With HSE12+SOC, we obtain for the (100) surface of BaSO4 (Pnma) (8.8 Å film) an IP of 7.45 eV.

With r²SCAN, we obtain for Sb at the Te position (site 3 of 7) in Cd₃Zn₄Te₇ (P1, no. 1) (site fraction 1/14) a unit-cell edge length a of 4.388 angstrom, a unit cell dimension b of 7.709 angstrom, a cell length c of 13.53 angstrom, a mean dopant-site bond length (CN = 4) of 2.721 angstrom and a relative change in mean atomic volume of -0.313 %.

Calculations on Ni₆SnGeSe₈ (Imm2, no. 44) with r²SCAN yield a mean bond length at the Sn site for 4-fold coordination of 2.596 angstrom.

With r²SCAN, we obtain for the (112̄0) face of CuZnAs (P6₃mc, no. 186) (8.2 Å thick) an average distance from each atom to its closest neighbor of 2.344 angstrom, a slab thickness between the outermost nuclei of 6.460 angstrom and a smallest interatomic separation of 2.290 angstrom.